Simulation summary

SnSi3C2Ge2 [Fmm2], (110) surface, 7.4 Å film
functional: DFT (LDA)
work function Φ: 4.62 eV

Ca-Y-Cu compound CaY2Cu6 [P6/mmm, no. 191], (10-10) slab, 6.3-Å-thick slab
functional: SG4
work function Φ: 3.60 eV

Sc-Ti-Zn compound Sc2TiZn3 [P4/mmm, no. 123], (110) slab, 9.1-Å-thick slab
functional: HSEsol
work function Φ: 4.00 eV

Co-Ni-Cu compound CoNiCu [P4mm, no. 99], (110) slab, 6.9-Å-thick slab
functional: optB88-vdW
work function Φ: 4.60 eV

Ba-Pd-Sn compound BaPdSn3, (100) surface slab, around 10 angstroms thick, outermost palladium swapped out for nickel
functional: SG4
work function Φ: 3.60 eV

Mg3RhAl3Si2 [P-62m], (10-10) surface, 5.8 Å film
functional: HISS
remark: doubtful
work function Φ: 4.44 eV

Zr-Pd-Al compound ZrPd2Al5 [I4/mmm, no. 139], (100) slab, 8.2-Å-thick slab
functional: BEEF-vdW
work function Φ: 4.68 eV

Nb-Mo compound NbMo2 [I4/mmm, no. 139], (001) slab, 9.5-Å-thick slab
functional: DFT-r2SCAN
work function Φ: 3.81 eV

Nb2CSb [R-3m, no. 166], (11-20) slab, 9.8-Å-thick slab
functional: HSE12s
work function Φ: 4.04 eV

LaNiCu2 [P-1], (001) surface, 12.0 Å film
functional: DFT-HSE06
work function Φ: 3.71 eV

lanthanum tin selenide La4SnSe3 [I4/mmm, no. 139], (100) slab, 9.2-Å-thick slab
functional: HISS
remark: doubtful
work function Φ: 2.80 eV

Y3PTe2 [P-3m1, no. 164], (10-10) slab, 7.1-Å-thick slab
functional: AM05
work function Φ: 2.94 eV